Computed values

formula & symmetry & system & method & result \\
\hline
RuCuAl$_{4}$ & P2$_{1}$/m & -1.5% uniaxial strain along [001] & PBEsol & lattice constant a 4.137 Å; lattice parameter b 5.648 Å; unit-cell edge length c 8.153 Å; crystal density 4.759 g/cm^3; mean NN distance 2.469 Å; shortest bond length from Al to its first coordination sphere 2.459 Å \\
VMo$_{3}$Te$_{2}$S$_{6}$ & Pm & +1.6% uniaxial strain along [100], other dimensions held & rev-vdW-DF2 & N(E) within ~0.4 eV of E$_{F}$ 0.414 states/eV per atom \\